Calculated properties

ReW₂NbS₈ (P3m1, no. 156) | LDA (remark: doubtful) | net magnetization: 0.00 Bohr magnetons per atom
NiPtCoRu (Pmmm, no. 47) | WC | net magnetization: 0.73 Bohr magnetons per atom
BiMnTe₃ (C2/m, no. 12), shear strain of +3% between the [001] and [010] directions | rev-vdW-DF2 | net magnetization: 0.00 Bohr magnetons per atom
Fe3Co2Ni (P4/mmm), +3% biaxial strain in the (001) plane, other dimensions held | GGA-PBE | net magnetization: 2.10 Bohr magnetons per atom
NbFeO₄ (Cmmm, no. 65) | PBE+rVV10L | net magnetization: 0.00 Bohr magnetons per atom
Ni₂Co₂SiGe (P3m1, no. 156) | WC | net magnetization: 0.00 Bohr magnetons per atom
NiBr2 (R-3m) | LDA | net magnetization: 0.00 Bohr magnetons per atom
NbCrO₄ (Cmcm, no. 63) | SCAN (remark: not the ground state) | net magnetization: 0.50 Bohr magnetons per atom